{"compound": "Ru(dmbd) adsorbed on Ru(10-11)", "system": "dmbd: 2,3-dimethylbutadiene", "method": "rev-vdW-DF2", "shortest adsorbate-surface Ru-Ru bond length [Å]": 2.38, "closest C(ads)–Ru(surf) contact [Å]": 2.21, "r_max(C–C), adsorbate-internal bonds [Å]": 1.52, "d_Ru–C of the adsorbed species [Å]": 2.11}